Calculated properties

Formula  Space group  Functional  Result
triclinic C₁₄H₂₆NiO₆  P1̄, No. 2  HSE  theoretical VBM–CBM gap 4.11 eV
orthorhombic Ni₂Pd₅Al  Pbam, No. 55  r²SCAN  mean atoms-in-molecules (AIM) charge on Ni 0.32 e; mean atoms-in-molecules (AIM) charge on Pd -0.53 e; mean atoms-in-molecules (AIM) charge on Al 2.00 e
monoclinic La₄GeTe₂Se  P2/m, No. 10  r2SCAN+rVV10  ΔE_f -1.81 eV per atom
rhombohedral BaNi₆Al₁₂  R3̄m, No. 166  r²SCAN  bulk resistivity times mean free path along the axis where the product is largest 27.5 ×10⁻¹⁶ Ω m²
Ag3CrBr2F6  P-1  r2SCAN+U  mean atoms-in-molecules (AIM) charge on Ag 0.78 e; mean atoms-in-molecules (AIM) charge on Cr 2.28 e; mean atoms-in-molecules (AIM) charge on Br -0.29 e; mean atoms-in-molecules (AIM) charge on F -0.68 e
hexagonal CaNi₃Al₂  P6/mmm, No. 191  r²SCAN  bare plasma frequency ω_pl 4.99 eV; √⟨v_F²⟩ 7.00 ×10⁵ m/s; ρλ 14.8 ×10⁻¹⁶ Ω m²; ω_p,min 2.71 eV; max. plasma freq. 7.74 eV; resistivity–mean free path product along the best axis 6.66 ×10⁻¹⁶ Ω m²
orthorhombic Rb₂BeSiSe₄  Fddd, No. 70  r2SCAN+rVV10  ΔE_f -1.08 eV per atom
monoclinic La₃PdGe₃  C2/m, No. 12  r²SCAN  total magnetic moment per atom 0.00 Bohr magnetons per atom